Computed values

crystal, symmetry, method, average imaginary part of the interband relative permittivity (800–2500 nm)
TiNiIrGa, "I-4m2, #119", r2SCAN, 31
V₅Cr₄Ni, "P4/mmm, #123", r2SCAN, 33
PdSiSb, "P2₁/c, #14", r2SCAN, 26
Ni₅Cu₄, "I4/mmm, #139", r2SCAN, 37
Au₁₄InSn, "P4/mmm, #123", r2SCAN, 25
Y₄MgRuZn₂, "R-3m, #166", r2SCAN, 30
LaIrIn2Bi, P4/mmm, r2SCAN+rVV10, 16
CaMnNiAs₂, "I-4m2, #119", r2SCAN, 21
Au₅ZnBi, "P4/mmm, #123", r2SCAN, 70
LaNiRhSi₂, "P4/nmm, #129", r2SCAN, 35
Hf2Zn3Al, Pmm2, r2SCAN, 25
TiCr₅, "Cmmm, #65", r2SCAN, 19